First-principles data

Task: estimate the DD-PBE0 on HSE06 geometries result for the fluorine–vacancy complex (FC–VC) in 4H-SiC (4H, q = +2, S = 1/2, C(k)–C(k) sites, approx. C1 symmetry).
Answer: spin population summed over all C atoms 0.34 electrons, spin population summed over all F atoms 0.00 electrons and spin population summed over all Si atoms 0.66 electrons